## orthorhombic MgFePdPt [Pmma], Pmma ordering, 75% unlike pairs
PBEsol results
formation energy per atom: -0.38 eV per atom

## tetragonal Mn₂CuIn₃ [P4/mmm]
r2SCAN results
formation energy per atom: 0.03 eV per atom

## tetragonal Sr₂ScNbO₆ [P4/mcc]
PBEsol results
formation energy per atom: -3.20 eV per atom

## Hg2Sn2STe3 [Pmmm]
GAM results
formation energy per atom: -0.01 eV per atom

## tetragonal Mn₂CoGa₃ [P4/mmm]
r2SCAN results
formation energy per atom: -0.20 eV per atom

## orthorhombic Al₃NbO₇ [Pnma]
MACE-MPA-0 (machine-learned potential) results
formation energy per atom: -2.79 eV per atom

## tetragonal Y₂Ni₄AlGe₃ [P4̄m2]
HSE06 results
formation energy per atom: -0.76 eV per atom

## monoclinic Ni₅AgCu₄Bi₂ [Cm]
r2SCAN results
formation energy per atom: 0.24 eV per atom